First-principles data

Formula & Symmetry & Case & Functional & Remark & Result \\
\hline
CuRhMg$_{5}$ & P4/mmm & - & GGA-PBEsol & - & ΔH$_{f}$ -0.11 eV per atom \\
FeCuS3 & R-3 & - & HSE & - & density of electronic states g(E) within roughly 0.2 eV on either side of the Fermi level 0.397 states/eV per atom; largest on-site spin moment 2.080 μB \\
Hf$_{5}$Se$_{4}$ & I4/m & - & GGA-PBEsol & - & atomic volume 20.5 A^3/atom \\
CdI2-type NiO$_{2}$ & - & uniaxial [1$\bar{1}$00] strain of +1.6% & MGGAC & doubtful & CBM effective mass 0.92 m_0 \\
CH$_{6}$F$_{6}$N$_{3}$As & R$\bar{3}$m & external pressure of 1.5 GPa & rVV10 & - & lowest optical phonon frequency at Γ (imaginary shown as negative) 64.47 1/cm \\
PdNaCsSe$_{2}$ & Imm2 & - & r²SCAN & - & hole conductivity effective mass (directional harmonic mean) 0.930 m_0 \\
CuYGe & P$\bar{6}$m2 & - & GGA-PBEsol & - & atomic volume 18.5 A^3/atom \\
BiAs$_{2}$Te$_{3}$ & P$\bar{3}$m1 & - & SCAN+rVV10 & - & ΔH$_{f}$ -0.01 eV per atom \\
Cs2CuAuI6 & I4/mmm & - & r²SCAN & doubtful: two programs disagree under PBEsol & CBM effective mass 0.45 m_0 \\
In2CO & R-3m & -0.8% biaxial strain in the (0001) plane & r²SCAN & - & strain component in the direction normal to (0001) 0.500 % \\
In$_{2}$Ni$_{3}$Te$_{2}$ & C2/m & (100) biaxial strain, ε$_{∥}$ = +1.5%, ε$_{⊥}$ = 0 & TM & - & density of electronic states g(E) within roughly 0.2 eV on either side of the Fermi level 0.503 states/eV per atom \\
SnTi$_{2}$BaO$_{6}$ & P4/mmm & - & HSE & - & calculated lowest direct band-gap energy E$_{dir}$ 2.594 eV \\